DFT results

According to r2SCAN+U, CrP2O7 (P21/c) has an electron density of states mass of 1.2 m_e, an effective density of conduction states at 300 K of 3.1e+19 per cm³, a distance to the next conduction band of its spin of 0.00 eV, a distance to the conduction bottom of the other spin of 1.93 eV, a hole mass of 4.1 m_e and a hole density of states mass of 4.5 m_e. According to DFT (r2SCAN), La2MnZrS6 (No. 14) has an electron density of states mass of 2.0 m_e, an effective density of conduction states at 300 K of 7e+19 per cm³, a distance to the next conduction band of its spin of 0.02 eV, a hole mass of 3.3 m_e, a hole density of states mass of 2.8 m_e and an effective density of valence states at 300 K of 1.2e+20 per cm³.